Calculated properties

DD-PBE0 on HSE06 geometries gives an yttrium dopant on a hafnium site paired with a fluorine dopant on an oxygen site (Y_Hf–F_O) in baddeleyite-type HfO2 (charge +1, spin 1/2, on the O site with 3 Hf at a mean 2.08 Å, about C1 symmetry, nucleus: O with 3 Hf at 2.06 to 2.17 Å, 2.51 Å from the atom with the most spin) a ¹⁷O isotropic hyperfine coupling constant of -28.3 MHz, a ¹⁷O anisotropic HFCC A_aniso (A∥ = A_iso + 2A_aniso) of -30.7 MHz, a ¹⁷O quadrupole coupling constant of -3.03 MHz and an integrated spin magnetization in the atom's Voronoi volume of 0.187 electrons.
r2SCAN+rVV10 predicts that a lone Ag atom adsorbed on Cu(110) with both in-plane lattice constants expanded by 3% (remark: not checked against measurements) has a ΔE_hop, easy direction of 0.257 eV, a second-lowest directional hopping barrier for surface diffusion of 1.035 eV and an exchange diffusion barrier with a surface atom of 0.495 eV.
HSE06 on r2SCAN geometries gives α-Ga2O3:Si (R-3c) with Si_Ga on 3.12% of Ga sites, 1.3×10²¹ cm⁻³ (periodically repeated neutral dopants, lattice constants fixed at the undoped r2SCAN values, no SOC) (remark: not checked against measurements) an E_F − E_C (rigid-band approximation, undoped host at the same electron concentration) of 1.294 eV and a N(E_F) of the undoped host with rigid bands filled to the same electron concentration of 1.9e+21 per eV per cm³.
r2SCAN molecular dynamics gives one impact of a neutral 50 eV Ar atom on α-quartz SiO2(0001) with 9.7 geminal silanols per nm², after adding 2.8 HCl per nm² (incident along the normal, on a line that passes 1.88 Å from Cl 2.1 Å above the top and 0.48 Å from H 0.6 Å above the top, slab at 0 K, depths below the host's highest atom, negative above it) (remark: the total energy wasn't well conserved; one trajectory, not a mean) a kinetic energy of the projectile at t = 0.8 fs of 50.01 eV, a kinetic energy of the projectile at t = 5 fs of 49.95 eV, a kinetic energy of the projectile at t = 9.2 fs of 49.57 eV, a kinetic energy of the projectile at t = 13.4 fs of 48.11 eV, a kinetic energy of the projectile at t = 17.6 fs of 45.41 eV and a kinetic energy of the projectile at t = 22 fs of 43.09 eV.